DFT results

r2SCAN+rVV10 run on KF·5H2O (space group P1), no spin finished: formation energy from the elements = -1.3 eV per atom
r2SCAN+rVV10 run on monoclinic PbMgBr4 (space group P2/c) finished: formation energy from the elements = -1.3 eV per atom